La at the Σ7 (321)[-111] symmetric tilt grain boundary in bcc Mo, substituting for Mo 0.8 Å from the boundary plane, one solute atom per 0.93 nm² | DFT (r2SCAN) (remark: this method missed its lab check) | solute segregation energy, referenced to a substitutional site in bulk Mo (negative values favour segregation) -1.34 eV